DFT results

Crystal & Case & Method & Remark & Result \\
\hline
isolated In⁰–Tl⁰ atom pair & lowest state found, referenced to the free atoms & scalar-relativistic MP2 & not checked against measurements; lacks spin-orbit coupling, which matters here & E$_{int}$ at R = 2 Å 3.630 eV; E$_{int}$ at R = 2.2 Å 0.737 eV; E$_{int}$ at R = 2.4 Å -0.541 eV; E$_{int}$ at R = 2.6 Å -1.013 eV \\
an isolated pair of neutral B and In atoms & lowest electronic state found, relative to the separate atoms & scalar-relativistic Hartree-Fock & not checked against measurements & E$_{int}$ at R = 0.4 Å 974.0 eV; E$_{int}$ at R = 0.45 Å 720.5 eV; E$_{int}$ at R = 0.5 Å 546.0 eV; E$_{int}$ at R = 0.6 Å 316.7 eV; E$_{int}$ at R = 0.7 Å 185.3 eV; E$_{int}$ at R = 0.8 Å 112.2 eV \\
isolated K⁰–W⁰ atom pair & lowest state found, referenced to the free atoms & scalar-relativistic ωB97M-V & not checked against measurements & E$_{int}$ at R = 0.7 Å 608.1 eV; E$_{int}$ at R = 0.8 Å 367.5 eV; E$_{int}$ at R = 0.9 Å 227.4 eV \\
isolated Kr⁰–Cs⁰ atom pair & lowest state found, referenced to the free atoms & scalar-relativistic CCSD(T) & not checked against measurements & E$_{int}$ at R = 1.5 Å 51.59 eV; E$_{int}$ at R = 1.6 Å 38.23 eV; E$_{int}$ at R = 1.8 Å 21.25 eV; E$_{int}$ at R = 2 Å 11.83 eV; E$_{int}$ at R = 2.2 Å 6.525 eV; E$_{int}$ at R = 2.4 Å 3.543 eV \\